With PBEsol, we obtain for randomly distributed substitutional Zr on Ru sites in ruthenium (space group P6₃/mmc, no. 194) (defect-to-lattice-site ratio 12.0:100) a typical Zr–Zr NN distance of 2.88 Å, a typical distance d(Zr–Ru) to the closest Ru atom of 2.64 Å and a typical Ru–Ru NN distance of 2.60 Å.